DFT results

Crystal  Symmetry  System  Functional  Remark  Result
GeF4  C2/c  -  HSE06+D3  doubtful: two programs disagree under rev-vdW-DF2  lattice parameter a 9.197 Å; b 4.476 Å; c 8.549 Å
Ga6NP5  P3m1  -1% biaxial strain in the (0001) plane  GGA-PBEsol  -  atomic volume 18 Å^3/atom
Fe9Co2Ni  P4/mmm  -  MEAM (force field)  -  bulk modulus K 189 GPa
La2Ti2HfZrPt4  C222  -  GGA-PBEsol  without LO-TO splitting  ω_max(Γ) 279 cm-1
K3BSb2  C2/c  -  PET-MAD-S 1.6 (machine-learned potential)  -  bulk modulus K 15 GPa
HfZrSnTe6  P3m1  -  vdW-DF3-opt1  -  mean density of states in a window of roughly ±0.2 eV centred on EF 0.308 states/eV per atom
Cd2GeTe4  I-42m  -  DD-r2SCANH  -  calculated E_gap 1.9 eV
Fe2PdPtTe8  C2/m  -  DFT-LDA  -  total magnetic moment per atom 0.1 μB/atom
Pb2HgO2Cl2  C2/m  -  SevenNet-l3i5 (machine-learned potential)  -  atomic volume 24 Å^3/atom
FeRu3Al12  Amm2  under biaxial strain of -0.75% in the (001) plane  CAM-B3LYP  -  calculated E_gap 2.9 eV
ordered Mg0.5Zn0.5S0.75Te0.25  R3m  -  HSE  -  heat of formation -1.0 eV per atom
Zn2SnSSe2  Imm2  -  GGA-PBEsol  -  heat of formation -0.4 eV per atom